DFT (r2SCAN) run on PtGeS (P213, cubic) finished: quadrupole coupling size (S) = 0.452 MHz, highest NQR line (S) = 0.226 MHz
DFT (r2SCAN) run on Y2Pd12Sn7 (P-3, trigonal) finished: states at Fermi level with spin-orbit coupling = 0.32 per eV per atom